DFT results

AlNiCu (P3m1, #156)
functional: PBEsol
E_f: -0.15 eV per atom